compound & system & functional & remark & result \\
\hline
F⁺ fragment ion production via e⁻ + NbF$_5$ → NbF$_4$ + F⁺ + 2e⁻ in the gas phase & - & B2GP-PLYP-D3(BJ)//ωB97X-D3(BJ) & not checked against measurements & thermochemical threshold energy at 0 K 22.67 eV \\
V_O + N near the interface of a-Al$_2$O$_3$ on a-InGaZnO$_4$ & 0.7 Å into the amorphous InGaZnO4 from interface 2 & HSE06 & one site in one model; the glass itself may hold the carrier; this method missed its lab check & transition level above valence band of amorphous InGaZnO4 (+1/0) 2.15 eV; transition level above valence band of amorphous InGaZnO4 (0/-1) 2.26 eV \\
wurtzite GaN & substitutional O on the N site neighboring substitutional P on the N site, charge +1, atom: P with 4 Ga at 2.20 to 2.21 Å, part of the defect & r²SCAN & - & Bader charge of P (ground state) -1.03 e \\
the reaction MoO(OH)Cl2* → MoO2Cl2* + H* on Si-terminated Mo5Si3(110) & - & r2SCAN+rVV10//rev-vdW-DF2 & this method puts whole depositions too far uphill; a bond is so stretched that an adsorbate may be little more than its pieces & reaction energy (each species adsorbed separately) 0.17 eV \\